DFT results

HSE06 hybrid DFT predicts that Sn_Zn–V_Zn in zincite (ZnO) (charge +1, spin 1/2, about C1 symmetry, nucleus: Zn with 4 O at 1.97 to 1.98 Å, 3.55 Å from the atom with the most spin) (remark: the isotropic part lacks core polarization) has a principal ⁶⁷Zn hyperfine value (smallest in size) of -1.70 MHz, a principal ⁶⁷Zn hyperfine value (middle in size) of -1.88 MHz and a principal ⁶⁷Zn hyperfine value (largest in size) of -2.10 MHz.